Calculated properties

We ran DFT-HSE06 on Li12PtMo5O24 (P1) and found that its ΔH_f is -1.9 eV atom⁻¹.
We ran r2SCAN+rVV10 on Sr7Pb2B2N4 (P4/nmm) and found that its ΔH_f is -1.0 eV atom⁻¹.
We ran DFT-r2SCAN on VRe2C2 (P63/mmc) and found that its ΔH_f is -0.2 eV atom⁻¹.
When PaZrC2 (R-3m) is calculated with DFT-r2SCAN, the ΔH_f is -0.8 eV atom⁻¹.